r²SCAN predicts that Ba$_2$Ag$_2$WTe$_5$ in P$\bar{1}$ has a mean atomic volume of 31.9 Å^3/atom.
r²SCAN gives a (1 0 $\bar{1}$) slab of Sr$_2$Ca$_2$MnTiGe$_2$O$_{12}$ in P1 a surface formation energy of 1.29 J m⁻².
r²SCAN gives WSi$_2$B$_2$ in Aea2 a mean atomic volume of 11.2 Å^3/atom.
r2SCAN+rVV10 predicts that the (20-1) surface of Tl2Sn2S3 in C2/c has a surface formation energy of 0.31 J m⁻².
PBEsol+DMFT at 600 K with a fixed double counting gives CoPd$_6$PtSi$_4$ in P$\bar{6}$2m (double counting: fixed, bands: pbesol, kelvin: 600) a magnetic-ion share of the DMFT DOS at the gap edge where that share is smaller (0 if gapless or if a wide band sets the gap) of 0.00 %.
r2SCAN+DMFT at 600 K with a fixed double counting gives MnFe$_4$SiB$_2$ in I4/mcm (double counting: fixed, bands: r2scan, kelvin: 600) a magnetic-ion share of the DMFT DOS at the gap edge where that share is smaller (0 if gapless or if a wide band sets the gap) of 0.00 %.
r2SCAN+rVV10 predicts that AgCu$_2$AsO$_4$ in P$\bar{1}$ has a theoretical density of 6.24 g/cm³, a ΔE vs. competing phases of 57 meV per atom, a cohesive energy E$_c$ of 4.09 eV per atom and an electronic DOS g(E$_F$) of 0.10 per eV per atom.
r2SCAN+rVV10 predicts that CsRbPbSn in C2/c has a net magnetization of 0.00 μB per atom.
r²SCAN predicts that La$_2$ScNiPt$_2$C$_4$ in Pm has a theoretical density of 8.56 g/cm³, a ΔE vs. competing phases of 195 meV per atom, a cohesive energy E$_c$ of 6.31 eV per atom and an electronic DOS g(E$_F$) of 0.46 per eV per atom.
r²SCAN predicts that Tl$_2$Sn$_2$TaO$_5$ in Pc has a theoretical density of 8.47 g/cm³, a ΔE vs. competing phases of 28 meV per atom, a cohesive energy E$_c$ of 5.06 eV per atom and an electronic DOS g(E$_F$) of 0.12 per eV per atom.
AFQMC on cohesion (with the RPA's size correction) predicts that In$_2$GeSe$_4$ in C2/m has a cohesive energy from auxiliary-field quantum Monte Carlo of 3.29 eV per atom and a relative correlation contribution to the cohesive energy of 54 %.
r2SCAN+rVV10 gives Rh2Pd3Bi4 in Pmmn a net magnetization of 0.00 μB per atom.